1. amorphous B14Co71W15: DFT-r2SCAN (remark: a learned potential made the glass) mass density 10.88 g/cc, ⟨CN⟩ 12.3, mean bond length ⟨d⟩ 2.486 Å, ΔE_form 0.123 eV per atom
2. amorphous Ge18Sb13Se51Te18: r²SCAN+rVV10 (remark: a learned potential made the glass) mass density 4.802 g/cc, E-modulus 17.6 GPa, ⟨CN⟩ 2.52, mean bond length ⟨d⟩ 2.524 Å, ΔE_form -0.141 eV per atom
3. amorphous Ge31Ga28Se41: r²SCAN+rVV10 (remark: a learned potential made the glass) mass density 4.975 g/cc, E-modulus 51.5 GPa, ⟨CN⟩ 3.47, mean bond length ⟨d⟩ 2.474 Å, ΔE_form -0.286 eV per atom
4. amorphous Sn0.35Si0.3In0.2Mg0.15O1.75: r²SCAN+rVV10 (remark: a learned potential made the glass) mass density 5.016 g/cc, E-modulus 102 GPa, average cation coordination 5.10, mean bond length ⟨d⟩ 1.975 Å, ΔE_form -2.27 eV per atom
5. amorphous As18S76Te6: r²SCAN+rVV10 (remark: a learned potential made the glass) mass density 2.757 g/cc, E-modulus 11.3 GPa, ⟨CN⟩ 2.19, mean bond length ⟨d⟩ 2.220 Å, ΔE_form 0.0416 eV per atom
6. amorphous Ta31Te69 oxide: r²SCAN+rVV10 (remark: a learned potential made the glass) mass density 6.161 g/cc, E-modulus 56.3 GPa, average cation coordination 4.58, mean bond length ⟨d⟩ 1.958 Å, ΔE_form -1.76 eV per atom
7. amorphous Ge23P11Se12Te54: r²SCAN+rVV10 (remark: a learned potential made the glass) mass density 5.021 g/cc, E-modulus 20.8 GPa, ⟨CN⟩ 2.58, mean bond length ⟨d⟩ 2.572 Å, ΔE_form 0.0440 eV per atom
8. amorphous Sn0.5In0.36Ga0.14O1.75: r²SCAN+rVV10 (remark: a learned potential made the glass) mass density 6.610 g/cc, E-modulus 124 GPa, average cation coordination 5.69, mean bond length ⟨d⟩ 2.084 Å, ΔE_form -1.80 eV per atom
9. amorphous In85Hf15 oxide: r²SCAN+rVV10 (remark: a learned potential made the glass) mass density 7.333 g/cc, E-modulus 116 GPa, average cation coordination 5.76, mean bond length ⟨d⟩ 2.152 Å, ΔE_form -2.11 eV per atom
10. amorphous La88Al12 oxynitride with 32% N: r²SCAN+rVV10 (remark: a learned potential made the glass) mass density 5.918 g/cc, E-modulus 72.4 GPa, average cation coordination 5.53, mean bond length ⟨d⟩ 2.413 Å, ΔE_form -2.84 eV per atom
11. amorphous As30Si24Te26Se20: r²SCAN+rVV10 (remark: a learned potential made the glass) mass density 4.223 g/cc, E-modulus 19.2 GPa, ⟨CN⟩ 2.80, mean bond length ⟨d⟩ 2.458 Å, ΔE_form -0.0642 eV per atom
12. amorphous Zn0.65Sn0.15Al0.13Ga0.07O1.25: r²SCAN+rVV10 (remark: a learned potential made the glass) mass density 5.372 g/cc, E-modulus 101 GPa, average cation coordination 4.46, mean bond length ⟨d⟩ 1.969 Å, ΔE_form -1.86 eV per atom